PBEsol+D3(BJ) run on C5H6N2O4 (P-1), at 3 GPa finished: calculated band gap E_g = 3.03 eV
r2SCAN run on tetragonal Mo-Ni-Ga compound MoNi2Ga (P4/mmm, no. 123) finished: formation energy per atom = -0.18 eV/atom
r2SCAN+rVV10 run on hexagonal titanium vanadium indium carbide TiVInC (P6_3mc, no. 186) finished: formation energy per atom = -0.65 eV/atom
MVS run on tetragonal cesium rubidium platinum hydride CsRbPtH4 (I-4m2, no. 119), +2% uniaxial strain along [100], other dimensions held finished: calculated E_g^dir = 3.144 eV
PBEsol run on triclinic barium germanide BaGe (P-1, no. 2) finished: Debye temperature from elastic constants = 171.7 K
TASK run on Cr2CoGe (F-43m) finished: magnetization M = 1.75 μB per atom
HSE06 run on orthorhombic rubidium thallium bromide Rb2TlBr3 (Immm, no. 71), on the lattice of K2TlBr3 finished: calculated band gap E_g = 4.43 eV
r2SCAN run on orthorhombic Al4N2PSb (Amm2, no. 38) finished: DOS near E_F (about ±0.2 eV) = 0.241 states/eV per atom
PBEsol run on monoclinic Cu2CdSiS2Se2 (C2, no. 5) (remark: doubtful) finished: ε(0) = 11.8
HSE06 run on LaHfSbO6 (P312), -0.5% biaxial strain in the (11-20) plane finished: calculated E_g^dir = 5.276 eV, median optical excitation energy = 11.01 eV, strain-induced change in total energy = 0.568 meV atom⁻¹, ⟨σ_∥⟩ (tension positive) = -1.049 GPa
PET-OMat-S+D3(BJ) (machine-learned potential) run on monoclinic H6InGaN2F6 (Cm, no. 8), +2% biaxial strain in the (001) plane, other dimensions held finished: strain-induced change in total energy = 2.263 meV atom⁻¹, ⟨σ_∥⟩ (tension positive) = 1.705 GPa
SCAN0 run on triclinic C28H12F4N4O2S2 (P-1, no. 2), at 3 GPa finished: calculated band gap E_g = 1.52 eV